{"formula": "YTi₃TaN₅", "sg": "Pmmn, No. 59", "xc": "GGA-PBEsol", "density [g/cm³]": 7.57, "energy above competing phases [meV/atom]": 98, "states at Fermi level [per eV per atom]": 0.32}
{"formula": "CoCr₃Cl₁₂", "sg": "C2/m, No. 12", "xc": "r2SCAN+U+rVV10", "density [g/cm³]": 3.05, "energy above competing phases [meV/atom]": 23}